* gaseous RhCl2(NH2), name: amidodichlororhodium: binary-encounter-Bethe (BEB) theory on G0W0 levels//ωB97X-D3(BJ) (remark: not checked against measurements; a ground state's spin is unsure) peak total electron-impact ionization cross section 15.9 Å², electron energy at the peak of the ionization cross section 73 eV
* Co_Ir substitutional defect at the coincidence interface between IrAl(110) and O-terminated SiO₂(0001) (α-quartz), substituting for Ir 1.6 Å from the interface plane, one solute atom per 1.27 nm², matched at 10:6 surface cells, rotated by 0°, SiO2 strained by 1.4% and -0.6%: r2SCAN (remark: not checked against measurements; an idealized interface, with no sites tried inside the SiO2; the partner has distorted; the host has moments that may be an artifact) segregation energy from a substitutional site in bulk IrAl (negative if bound) 0.21 eV
* amorphous In-Ga-Zn oxide (In:Ga:Zn = 1:1:4), Zn atom (bonded to 3 O at 1.83 to 1.96 Å), defect-free, quenched sample 5: r²SCAN with semicore states (remark: such values missed their lab check; a learned potential made the glass) quadrupole coupling C_Q of ⁶⁷Zn 58.0 MHz
* gallium zinc oxide (amorphous, 5 Ga per 1 Zn), H atom (neighbours Ga at 1.62 Å (which has 3 O), Ga at 2.13 Å (4 O); nearest O at 2.66 and 2.74 Å) at an O vacancy holding two H (charge 0; as two H on metals; the missing O was bonded to 3 Ga; nearest metals Ga at 1.8 Å, Ga at 2.1 Å, Ga at 2.2 Å, Ga at 3.1 Å and Zn at 3.4 Å): r2SCAN (remark: such values missed their lab check, which had only other elements; a learned potential made the glass) quadrupole coupling C_Q of ²H 0.071 MHz, field-gradient asymmetry η 0.16
* zinc-blende GeSi, vanadium interstitial defect, an ordered alloy, charge 0, spin 1/2, about C3v symmetry, nucleus: Si with 4 Ge at 2.40 Å, 8.21 Å from the atom with the most spin, mean of 6 alike: PBEsol on HSE06 geometries (remark: the ground state is unsure) net spin on the atom (in its Voronoi cell) -0.001 electrons
* RuTi (Pm-3m), chlorine trapped by the ruthenium vacancy, Cl next to 4 Ti and 1 Ru, including the vacancy's formation, Cl taken from Cl2 gas, removed Ru referred to the pure element: PBEsol on rescaled r²SCAN geometries (remark: not checked against measurements) solution energy (without zero-point energy) 2.86 eV, solution energy (with zero-point energy from r2SCAN) 2.89 eV
* amorphous SiO₂ with 4.1 OH/nm², band of the rock of CH3 bonded to Si (the 2nd highest in wavenumber of 3 such; one mode per cell) at the reacting site after the step O-H* + O-SiMe2(NMe2)* → (O)2SiMe2* + HNMe2 (earlier: SiMe2(NMe2)2 binds at O-H and loses NMe2 as HNMe2), 1.5 nm² cell: PBEsol (remark: not checked against measurements; one small patch, and a learned potential made the glass; the product may have lower forms) infrared intensity (per cell, field normal to the surface) 0.0 km/mol
* CHf (Fm-3m), Znᵢ: r2SCAN Bader charge of Zn 0.41 e, magnetic moment of Zn 0 μB, relaxation volume 17.7 Å³, shortest Zn-C distance 2.03 Å, shortest Zn-Hf distance 2.32 Å
* gaseous Ge(CH2Ph)Cl3, name: (benzyl)trichlorogermane: binary-encounter-Bethe (BEB) theory on G0W0 levels//ωB97X-D3(BJ) (remark: not checked against measurements) electron energy at the peak of the ionization cross section 70 eV
* h-BN (P6₃/mmc), nearest-neighbor Al_B–Si_B pair, at the measured lattice, charge 0, spin 1/2, about C1 symmetry, nucleus: N with 3 B at 1.44 to 1.45 Å, 3.12 Å from the atom with the most spin: r²SCAN on HSE06 geometries (remark: in a test radical the isotropic part was over 25% off the all-electron value) isotropic ¹⁴N hyperfine coupling a 13.4 MHz, axial ¹⁴N hyperfine coupling b (A∥ = a + 2b) 2.58 MHz
* amorphous In-Zn oxide (In:Zn = 1:2), O atom (bonded to 1 In and 3 Zn; 3.23 Å from the defect) at an O vacancy holding one H (charge -1; as H on metal; the missing O was bonded to 1 In and 3 Zn; nearest metals Zn at 1.9 Å, Zn at 2.1 Å, In at 2.3 Å, Zn at 2.4 Å and Zn at 2.8 Å): LAK on r²SCAN geometries (remark: such values missed their lab check; a learned potential made the glass; it may ionize in a larger cell; metals trap two of the electrons, and in HSE06 such forms are almost never as stable as charge +1) quadrupole coupling C_Q of ¹⁷O -2.31 MHz
* reaction MoHCp(CO)3* → MoHCp(CO)2* + CO* on Mo(110) precovered with 1.7 (Cp) per nm², 1.75 nm² cell: harmonic transition-state theory on optB88-vdW//rev-vdW-DF2 (remark: the same calculation in rev-vdW-DF2 missed its lab check on clean surfaces' barriers; an earlier saddle may be higher; may be too fast, as any rise to the separated fragments isn't counted) log10 of the reaction probability per collision from the gas (300 °C, if the layer doesn't block it) 0.0